Computed values

non-crystalline In–Ga–Zn oxide with [In]:[Ga]:[Zn] = 1:4:1, metal atom (of those within 4 Å) whose 1s level changes most at interstitial H (charge +1)
functional: DFT-r2SCAN
remark: such values missed their lab check; a learned potential made the glass; some sites include a lasting rearrangement of the glass
mean absolute ⁷¹Ga NQCC (C_Q) across 7 sites where that atom is Ga: 19.0 MHz
smallest absolute ⁷¹Ga NQCC (C_Q) across 7 sites where that atom is Ga: 10.4 MHz
maximum magnitude of C_Q(⁷¹Ga) over 7 such Ga sites: 26.6 MHz
1σ spread of the ⁷¹Ga NQCC (C_Q, absolute value) across 7 Ga-occupied sites: 5.2 MHz

non-crystalline In–Ga–Zn oxide with [In]:[Ga]:[Zn] = 1:3:2, Ga atom (with a share of the trapped electrons; neighbours O at 1.83, 1.86 and 1.92 Å; nearest metal Ga at 2.40 Å; 1.61 Å from the defect) at an O vacancy holding one H (charge -1; as H on metal; the missing O was bonded to 3 Ga; nearest metals Ga at 1.6 Å, Ga at 1.8 Å, Ga at 2.1 Å, Ga at 3.4 Å and Ga at 3.6 Å)
functional: LAK ΔSCF on r2SCAN geometries
remark: not checked against measurements; a learned potential made the glass; metals trap two of the electrons, and in HSE06 such forms are almost never as stable as charge +1; without the cell's charged background, about 0.2 eV higher per unit of positive charge
Ga 2p core-level binding energy shift relative to the Ga average in the defect-free film: -1.03 eV

amorphous InGaZnO₄, Zn atom (bonded to 4 O; 3.49 Å from the defect) at an O vacancy holding two H (charge 0; as two H on metals; the missing O was bonded to 2 Ga and 1 Zn; nearest metals Ga at 1.9 Å, Zn at 2.1 Å, Ga at 2.5 Å, Ga at 3.1 Å and Zn at 3.4 Å)
functional: LAK on r2SCAN geometries
remark: such values missed their lab check; a learned potential made the glass
⁶⁷Zn quadrupolar coupling constant C_Q: 17.0 MHz

CCOH* on Rh(211)
functional: RPBE//rev-vdW-DF2
remark: the same calculation in rev-vdW-DF2 missed its lab check
reaction energy to form it from the gases CH₄, H₂O and H₂: 3.03 eV

Ir(111) (clean surface), F atom (bonded to Mo; F-Mo 1.86 Å) of intact adsorbed MoF6, coverage = 0.98/nm2
functional: RPBE ΔSCF on r2SCAN+rVV10 geometries
remark: its lab check passed, but had no case like this; partly dissociated, with a bond stretched by over 18%; a charge-transfer final state, so the main line may lie higher
binding energy E_b of the fluorine 1s level with respect to the Fermi energy after calibration to one experimental line: 682.87 eV

Al₃Ti growth on the Al-terminated Al₃Ti(110) surface by thermal ALD with sequential pulses of Ti(N(CH₃)₂)4, Al(CH₃)₃ and finally H₂, doses: 10 Pa for 2 s then 100 Pa for 10 s then 100 Pa for 10 s, with 5 s purges
functional: a mean-field microkinetic model on rev-vdW-DF2 (worse than guessing on published processes)
remark: this model missed its lab check; the model has no sink for the precursor's carbon, so any that stays limits growth; saturation is unsure, as dense layers rebuild the surface; the cycles deposit an excess of the co-reactant's metal, with solid C favoured; the co-reactant alone keeps depositing its own metal
net areal density of Al atoms added per cycle at 400 °C: 2.5 atoms/nm²
net areal density of Ti atoms added per cycle at 400 °C: 0.00 atoms/nm²

MgAg2Zn (Fm-3m), r2SCAN structure
functional: LAK + Boltzmann transport with a constant mean free path
remark: not checked against measurements
transverse orbital magnetoresistance Δρ/ρ at Bλ = 100 T nm (averaged over three axes): 0.85 %
transverse orbital magnetoresistance Δρ/ρ at Bλ = 1000 T nm (averaged over three axes): 22 %
longitudinal orbital MR ratio [ρ(B) − ρ(0)]/ρ(0) at Bℓ = 100 T nm, three-axis mean: 0.26 %
longitudinal orbital MR ratio [ρ(B) − ρ(0)]/ρ(0) at Bℓ = 1000 T nm, three-axis mean: 9.4 %

the aqueous conversion of [ScCl2(H2O)5]⁺ (pentagonal bipyramidal, singlet) to [ScCl2(H2O)4]⁺ (octahedral, singlet), balanced by liquid water
functional: LC-ωPBE-D3(BJ)/SMD//B3LYP-D4 with no outer waters
remark: not checked against measurements
standard Gibbs free energy change at 25 °C: -22.9 kJ mol⁻¹